Simulation summary

YMn2Co (space group F-43m) | DFT (r2SCAN) | volume per atom 17 A^3/atom
tetragonal Th2COTe (001) (space group #119) | DFT (r2SCAN) | valence band maximum below the vacuum level 5.3 eV
trigonal Co2PdGa3 (space group #164) | DFT (r2SCAN) | total magnetic moment per atom 0.3 μ_B/atom
Ca4SiO2 (space group Amm2) | DFT (r2SCAN) | total magnetic moment per atom 0.0 μ_B/atom
monoclinic MnSnVO6 (space group #4) | r2SCAN+U+rVV10 | theoretical density 5.52 g cm⁻³ | decomposition energy (negative if stable) 26 meV per atom
tetragonal Hf5Ti12Pd6Cu2 (space group #139) | DFT-PBEsol | total magnetic moment per atom 0.0 μ_B/atom
WMo3N8 (space group P-6m2) | DFT (r2SCAN) | theoretical density 8.54 g cm⁻³ | decomposition energy (negative if stable) 49 meV per atom | E_coh 5.66 eV/atom
ZnSiAs2 (space group P-4m2) | the learned potential PET-MAD, at its own relaxed structure and not DFT's | MLIP-relaxed volume 21.52 A^3/atom | MLIP formation energy (MLIP-relaxed structures) -0.242 eV/atom | MLIP energy above competing phases (MLIP-relaxed structures) 35 meV per atom [expt.: ZnSiAs2 (I-42d): formation enthalpy -92.9 kJ/mol]